compound & symmetry & system & method & calculated min. direct gap [eV] \\
\hline
CSe2 & R-3c & at 1 GPa & r2SCAN+D3(BJ) & 2.183 \\